DFT results

r2SCAN on r2SCAN+rVV10 geometries predicts that a surface Ge atom (bonded to 3 Ge, and to I of the adsorbate; 0.5 Å below the adsorbate-free surface's top heavy atom) beside reacted HI (split into I (on Ge) and H (on Ge)) on bare Ge(100) in the p(2×2) buckled-dimer reconstruction (coverage 0.78 × 10¹⁴ cm⁻²) (remark: other products may be lower) has an atoms-in-molecules (AIM) charge on Ge in the ground state of 0.23 e and a Bader charge on Ge in the core-hole state, including the charge of the hole of -0.10 e. GGA-PBEsol gives the band of the symmetric Ru-C stretch of C bonded to O and Ru (mixed with the skeletal bend at C bonded to O and Ru; one mode per cell) at the reacting site after the step Ru(chd)(CO)3 → Ru(chd)(CO)2* + CO (chd = 1,3-cyclohexadiene) on hydroxylated α-Al2O3(0001), with 15.3 bridging OH per nm² (1.4 nm² cell) (remark: such values missed their lab check in r2SCAN+rVV10; the product may have lower forms) a harmonic vibrational frequency of 483 cm⁻¹.